Within LAK on r2SCAN geometries, an O atom (bonded to 2 In and 1 Zn; 2.79 Å from the defect) at an O vacancy (charge +2; the missing O was bonded to 2 In and 2 Zn; nearest metals Zn at 2.3 Å, In at 2.4 Å, In at 2.4 Å, Zn at 2.7 Å and In at 3.8 Å) in amorphous indium-zinc oxide (5:1 In:Zn) (remark: such values missed their lab check; a learned potential made the glass) is found to have a C_Q(¹⁷O) of 4.38 MHz.
Within r2SCAN meta-GGA, an O atom (bonded to 1 Ga and 2 Zn; 3.21 Å from the defect) at interstitial H (charge -1; as a hydroxyl; nearest metals Ga at 2.2 Å, Ga at 2.5 Å, Zn at 2.6 Å, Zn at 2.6 Å and Zn at 2.9 Å) in amorphous Ga-Zn oxide (Ga:Zn = 1:5) (remark: such values missed their lab check; a learned potential made the glass; it may ionize in a larger cell; metals trap two of the electrons, and in HSE06 such forms are almost never as stable as charge +1) is found to have a C_Q(¹⁷O) of 3.52 MHz and an asymmetry parameter η of the electric field gradient tensor of 0.74.
Within HSE06 on r2SCAN geometries, an O atom (bonded to 1 In and 2 Ga; 2.68 Å from the defect) at interstitial H (charge +1; as a hydroxyl; nearest metals Ga at 2.2 Å, Zn at 2.4 Å, Zn at 2.4 Å, Zn at 2.5 Å and In at 2.7 Å) in amorphous InGaZnO4 (cooled at 3 K/ps) (remark: such values missed their lab check; a learned potential made the glass) is found to have a C_Q(¹⁷O) of 5.86 MHz.
Within LAK on r2SCAN geometries, an O atom (bonded to 3 Ga; 2.86 Å from the defect) at an O vacancy (charge +2; the missing O was bonded to 2 Ga; nearest metals Ga at 2.2 Å, Ga at 2.7 Å, Ga at 2.9 Å, In at 3.4 Å and In at 3.5 Å) in amorphous indium-gallium oxide (1:2 In:Ga) (remark: such values missed their lab check; a learned potential made the glass) is found to have a C_Q(¹⁷O) of 6.13 MHz.
An O atom (bonded to 1 Ga and 2 Zn; 3.79 Å from the defect) at an O vacancy (charge +2; the missing O was bonded to 1 Ga and 2 Zn; nearest metals Zn at 1.9 Å, Ga at 2.2 Å, Zn at 2.6 Å, Ga at 3.2 Å and Ga at 3.9 Å) in amorphous gallium-zinc oxide (1:2 Ga:Zn) was studied in r2SCAN meta-GGA (remark: such values missed their lab check; a learned potential made the glass; includes a lasting rearrangement of the glass; the sign means little, as η is near 1), where its C_Q(¹⁷O) equals 4.65 MHz and its asymmetry parameter η of the electric field gradient tensor equals 0.95.
An O atom (bonded to 2 In and 1 Ga at 1.81 to 2.12 Å) in amorphous indium-gallium oxide (2:1 In:Ga) (non-defective cell, melt-quench realization 3) was studied in LAK on r2SCAN geometries (remark: such values missed their lab check; a learned potential made the glass), where its C_Q(¹⁷O) equals 4.92 MHz.
Within HSE06 on r2SCAN geometries, an O atom (bonded to 2 Ga and 1 Zn; 2.88 Å from the defect) at an O vacancy (charge 0; the missing O was bonded to 1 In and 2 Ga; nearest metals Ga at 1.6 Å, Ga at 1.6 Å, In at 2.9 Å, Ga at 3.1 Å and Zn at 3.1 Å) in amorphous multicomponent oxide with In, Ga and Zn cations in a mole ratio of 1:2:1 (remark: such values missed their lab check; a learned potential made the glass) is found to have a C_Q(¹⁷O) of -5.09 MHz.
An O atom (bonded to 2 In and 1 Ga; 3.81 Å from the defect) at an O vacancy holding one H (charge -1; as H on metal; the missing O was bonded to 1 In and 2 Ga; nearest metals Ga at 1.7 Å, In at 1.8 Å, Ga at 2.1 Å, Ga at 3.0 Å and Ga at 3.5 Å) in amorphous multicomponent oxide with In, Ga and Zn cations in a mole ratio of 2:3:1 was studied in HSE06 on r2SCAN geometries (remark: such values missed their lab check; a learned potential made the glass; the structure isn't a minimum in HSE06; metals trap two of the electrons, and in HSE06 such forms are almost never as stable as charge +1; includes a lasting rearrangement of the glass), where its C_Q(¹⁷O) equals 5.18 MHz.
An O atom (bonded to 1 In and 2 Zn; to 1 In and 3 Zn without the defect; 3.05 Å from the defect) at an O vacancy holding one H (charge +1; as H on metal; the missing O was bonded to 1 In and 3 Zn; nearest metals In at 2.0 Å, Zn at 2.1 Å, Zn at 2.3 Å, Zn at 3.1 Å and Zn at 3.2 Å) in amorphous indium-zinc oxide (1:5 In:Zn) was studied in HSE06 on r2SCAN geometries (remark: such values missed their lab check; a learned potential made the glass), where its C_Q(¹⁷O) equals 5.27 MHz.
An O atom (bonded to 1 In, 2 Ga and 1 Zn; 3.72 Å from the defect) at interstitial H (charge +1; as a hydroxyl; nearest metals Zn at 2.3 Å, Zn at 2.5 Å, In at 2.6 Å, In at 2.8 Å and In at 2.8 Å) in amorphous In-Ga-Zn oxide (In:Ga:Zn = 3:1:1) was studied in HSE06 on r2SCAN geometries (remark: such values missed their lab check; a learned potential made the glass; includes a lasting rearrangement of the glass), where its C_Q(¹⁷O) equals 3.19 MHz.
An O atom (bonded to 3 Ga at 1.83 to 2.04 Å) in amorphous Ga2O3 (defect-free, quenched sample 8) was studied in r2SCAN with semicore states (remark: such values missed their lab check; a learned potential made the glass), where its C_Q(¹⁷O) equals 5.37 MHz.
An O atom (bonded to 2 Ga and 1 Zn at 1.83 to 1.97 Å) in amorphous gallium-zinc oxide (1:1 Ga:Zn) (non-defective cell, melt-quench realization 6) was studied in r2SCAN with semicore states (remark: such values missed their lab check; a learned potential made the glass), where its C_Q(¹⁷O) equals 4.97 MHz.
An O atom (bonded to 2 In and 1 Zn; 2.73 Å from the defect) at interstitial H (charge -1; as H on metal; nearest metals In at 1.9 Å, In at 2.5 Å, In at 2.5 Å, Zn at 2.5 Å and Ga at 2.7 Å) in amorphous multicomponent oxide with In, Ga and Zn cations in a mole ratio of 2:1:3 was studied in LAK on r2SCAN geometries (remark: such values missed their lab check; a learned potential made the glass; usually not the lowest form at this charge), where its C_Q(¹⁷O) equals 4.32 MHz.
Within r2SCAN meta-GGA, an O atom (bonded to 4 Zn; 2.90 Å from the defect) at an O vacancy with one H 2.1 Å away (charge -1; as H on metal; the missing O was bonded to 2 In and 2 Zn; the metals nearest to the vacant site are In at 1.4 Å, Zn at 2.2 Å, Zn at 2.6 Å, Zn at 2.7 Å and In at 2.7 Å) in amorphous multicomponent oxide with In, Ga and Zn cations in a mole ratio of 5:1:6 (remark: such values missed their lab check; a learned potential made the glass; the structure isn't a minimum in HSE06; it may ionize in a larger cell; metals trap two of the electrons, and in HSE06 such forms are almost never as stable as charge +1) is found to have a C_Q(¹⁷O) of 3.43 MHz and an asymmetry parameter η of the electric field gradient tensor of 0.70.
An O atom (bonded to 2 Ga and 1 Zn; 2.40 Å from the defect) at an O vacancy holding one H (charge +1; as H on metal; the missing O was bonded to 1 Ga and 3 Zn; nearest metals Ga at 1.7 Å, Zn at 2.0 Å, Zn at 2.1 Å, Zn at 2.6 Å and Zn at 3.4 Å) in amorphous multicomponent oxide with In, Ga and Zn cations in a mole ratio of 1:3:6 was studied in LAK on r2SCAN geometries (remark: such values missed their lab check; a learned potential made the glass), where its C_Q(¹⁷O) equals 4.30 MHz.
Within LAK on r2SCAN geometries, an O atom (bonded to 2 In and 1 Ga; 3.45 Å from the defect) at an O vacancy holding one H (charge -1; as H on metal; the missing O was bonded to 1 In and 2 Ga; nearest metals Ga at 2.0 Å, Ga at 2.2 Å, In at 2.3 Å, In at 2.8 Å and In at 3.5 Å) in amorphous indium-gallium oxide (1:1 In:Ga) (remark: such values missed their lab check; a learned potential made the glass; metals trap two of the electrons, and in HSE06 such forms are almost never as stable as charge +1; includes a lasting rearrangement of the glass) is found to have a C_Q(¹⁷O) of -4.07 MHz.
An O atom (bonded to 3 In and 1 Ga; to 4 In without the defect; 2.38 Å from the defect) at an O vacancy (charge 0; the missing O was bonded to 2 Ga and 1 Zn; nearest metals Ga at 1.5 Å, Ga at 1.7 Å, Zn at 2.1 Å, Ga at 3.2 Å and In at 3.5 Å) in amorphous multicomponent oxide with In, Ga and Zn cations in a mole ratio of 10:1:1 was studied in LAK on r2SCAN geometries (remark: such values missed their lab check; a learned potential made the glass; it may ionize in a larger cell), where its C_Q(¹⁷O) equals -2.36 MHz.
An O atom (bonded to 3 In and 1 Zn at 2.09 to 2.22 Å) in amorphous indium-zinc oxide (1:1 In:Zn) (non-defective cell, melt-quench realization 6) was studied in r2SCAN with semicore states (remark: such values missed their lab check; a learned potential made the glass), where its C_Q(¹⁷O) equals -3.08 MHz.
Within LAK on r2SCAN geometries, an O atom (bonded to 3 Ga at 1.86 to 1.88 Å) in amorphous multicomponent oxide with In, Ga and Zn cations in a mole ratio of 1:4:1 (non-defective cell, melt-quench realization 5) (remark: such values missed their lab check; a learned potential made the glass) is found to have a C_Q(¹⁷O) of 5.32 MHz.
Within r2SCAN with semicore states, an O atom (bonded to 2 In and 1 Ga at 1.83 to 2.15 Å) in amorphous indium-gallium oxide (3:1 In:Ga) (non-defective cell, melt-quench realization 8) (remark: such values missed their lab check; a learned potential made the glass) is found to have a C_Q(¹⁷O) of 5.96 MHz.
An O atom (bonded to 3 In and 1 Zn at 2.06 to 2.19 Å) in amorphous multicomponent oxide with In, Ga and Zn cations in a mole ratio of 2:1:2 (non-defective cell, melt-quench realization 5) was studied in r2SCAN with semicore states (remark: such values missed their lab check; a learned potential made the glass), where its C_Q(¹⁷O) equals -2.64 MHz.
An O atom (bonded to 3 In and 1 Zn at 1.94 to 2.54 Å) in amorphous multicomponent oxide with In, Ga and Zn cations in a mole ratio of 3:2:1 (non-defective cell, melt-quench realization 4) was studied in r2SCAN with semicore states (remark: such values missed their lab check; a learned potential made the glass), where its C_Q(¹⁷O) equals 4.70 MHz.
An O atom (bonded to 2 Ga and 1 Zn at 1.83 to 1.99 Å) in amorphous gallium-zinc oxide (5:1 Ga:Zn) (non-defective cell, melt-quench realization 6) was studied in LAK on r2SCAN geometries (remark: such values missed their lab check; a learned potential made the glass), where its C_Q(¹⁷O) equals 4.70 MHz.
An O atom (bonded to 3 In; 2.96 Å from the defect) at two interstitial H from a split H2 (charge 0; as one H on metal and a hydroxyl; the metals nearest to either H are In at 1.9 Å, In at 2.1 Å, In at 2.6 Å, In at 2.6 Å and In at 3.1 Å) in amorphous In2O3 was studied in HSE06 on r2SCAN geometries (remark: such values missed their lab check; a learned potential made the glass; includes a lasting rearrangement of the glass; the sign means little, as η is near 1), where its C_Q(¹⁷O) equals -5.07 MHz.
Within LAK on r2SCAN geometries, an O atom (bonded to 4 In at 2.13 to 2.41 Å) (the higher in coupling of 2 such) in amorphous In-Zn oxide (In:Zn = 2:1) (defect-free, quenched sample 7) (remark: such values missed their lab check; a learned potential made the glass) is found to have a C_Q(¹⁷O) of 1.74 MHz.
An O atom (bonded to 2 In and 2 Zn; 2.05 Å from the defect) at an O vacancy (charge +2; the missing O was bonded to 4 Zn; nearest metals Zn at 1.9 Å, Zn at 2.2 Å, Zn at 2.4 Å, Zn at 2.7 Å and Zn at 2.9 Å) in amorphous multicomponent oxide with In, Ga and Zn cations in a mole ratio of 1:1:2 was studied in LAK on r2SCAN geometries (remark: such values missed their lab check; a learned potential made the glass), where its C_Q(¹⁷O) equals 1.28 MHz.
Within LAK on r2SCAN geometries, an O atom (bonded to 1 In and 2 Ga; 3.92 Å from the defect) at an O vacancy (charge 0; the missing O was bonded to 3 Ga; nearest metals Ga at 1.5 Å, Ga at 1.5 Å, Ga at 3.4 Å, Ga at 3.7 Å and Ga at 3.7 Å) in amorphous indium-gallium oxide (1:5 In:Ga) (remark: such values missed their lab check; a learned potential made the glass; includes a lasting rearrangement of the glass) is found to have a C_Q(¹⁷O) of 5.00 MHz.
Within r2SCAN meta-GGA, an O atom (bonded to 1 In, 1 Ga and 1 Zn; 2.72 Å from the defect) at an O vacancy with one H 3.0 Å away (charge -1; as H on metal; the missing O was bonded to 1 In and 2 Zn; the metals nearest to the vacant site are In at 1.5 Å, Zn at 1.7 Å, Zn at 2.6 Å, Ga at 3.1 Å and Zn at 3.1 Å) in amorphous multicomponent oxide with In, Ga and Zn cations in a mole ratio of 1:1:4 (remark: such values missed their lab check; a learned potential made the glass; metals trap two of the electrons, and in HSE06 such forms are almost never as stable as charge +1; the sign means little, as η is near 1) is found to have a C_Q(¹⁷O) of 4.94 MHz and an asymmetry parameter η of the electric field gradient tensor of 0.90.
An O atom (bonded to 2 In and 1 Ga; 3.91 Å from the defect) at interstitial H (charge +1; as a hydroxyl; nearest metals In at 2.7 Å, Zn at 2.9 Å, In at 3.0 Å, Zn at 3.0 Å and In at 3.0 Å) in amorphous In-Ga-Zn oxide (In:Ga:Zn = 2:2:1) was studied in LAK on r2SCAN geometries (remark: such values missed their lab check; a learned potential made the glass; includes a lasting rearrangement of the glass), where its C_Q(¹⁷O) equals 5.12 MHz.
Within r2SCAN with semicore states, an O atom (bonded to 1 In and 3 Zn at 1.95 to 2.14 Å) in amorphous In-Zn oxide (In:Zn = 1:2) (defect-free, quenched sample 7) (remark: such values missed their lab check; a learned potential made the glass) is found to have a C_Q(¹⁷O) of 2.39 MHz.
Within r2SCAN meta-GGA, an O atom (bonded to 2 Ga and 1 Zn; 3.67 Å from the defect) at interstitial H (charge -1; as a hydroxyl; nearest metals Zn at 2.6 Å, Zn at 2.7 Å, Ga at 2.7 Å, In at 2.8 Å and Ga at 2.9 Å) in amorphous multicomponent oxide with In, Ga and Zn cations in a mole ratio of 1:3:2 (remark: such values missed their lab check; a learned potential made the glass; metals trap two of the electrons, and in HSE06 such forms are almost never as stable as charge +1) is found to have a C_Q(¹⁷O) of 6.36 MHz and an asymmetry parameter η of the electric field gradient tensor of 0.49.
An O atom (bonded to 2 Ga and 1 Zn; 2.91 Å from the defect) (the higher in coupling of 2 such) at an O vacancy with two H 3.4 and 5.8 Å away (charge +2; as one H on metal and a hydroxyl; the missing O was bonded to 2 Ga and 1 Zn; the metals nearest to the vacant site are Ga at 1.7 Å, Ga at 2.0 Å, Zn at 2.2 Å, Ga at 3.3 Å and Zn at 3.4 Å) in amorphous gallium-zinc oxide (2:1 Ga:Zn) was studied in HSE06 on r2SCAN geometries (remark: such values missed their lab check; a learned potential made the glass; includes a lasting rearrangement of the glass), where its C_Q(¹⁷O) equals 5.90 MHz.